Calculated properties

adsorbed CH4 on Sc–Si-terminated ScSi(010) (lattice constants ordered c < a < b) by rev-vdW-DF2 → maximum C-H bond length within the adsorbate 1.11 angstrom